{"formula": "La2PtSi3", "sg": "#70", "xc": "r²SCAN", "E_form [eV/atom]": -1.10}
{"formula": "GeO2", "sg": "#162", "xc": "rev-vdW-DF2", "theoretical E_g^dir [eV]": 3.42, "measured": "GeO2 (rutile, P42/mnm): band gap = 4.6 eV"}
{"formula": "CuFeVS4", "sg": "#112", "case": "transition: Néel", "xc": "r2SCAN fit to orders", "mean-field T_N from exchange constants fitted to magnetic orderings [K]": 94, "Weiss temperature θ from a fit to spin-configuration energies [K]": -138, "spin-wave bandwidth (total-energy mapping method) [meV]": 15, "magnon velocity from energy mapping [km/s]": 12.2}
{"formula": "Mn2BeSi3", "sg": "I41md", "xc": "r²SCAN", "theoretical band gap E_g [eV]": 0.72}
{"formula": "cubic CsK2Sb", "xc": "the RPA on formation and cohesion (on PBE's orbitals)", "RPA formation energy [eV/atom]": -0.53, "RPA cohesive energy [eV/atom]": 1.79}
{"formula": "Li3NiMn4O8", "sg": "R-3m", "xc": "r2SCAN+rVV10", "largest atom-resolved magnetic moment [Bohr magnetons]": 4.01, "μ_0M_s [T]": 0.71, "energy by which FM order is favored over the best competing order [meV per magnetic atom]": -102.1}
{"formula": "Li2TiVO5", "sg": "#129", "xc": "r2SCAN+U", "E_form [eV/atom]": -2.71}
{"formula": "Cr2O5", "sg": "Pmmn", "xc": "r2SCAN+rVV10", "B_0 [GPa]": 59}